DFT results

Compound & Theory & High-frequency relative permittivity \\
\hline
monoclinic MnSb2S4 & HSE06, on the structure from r²SCAN+rVV10 & 8.62 \\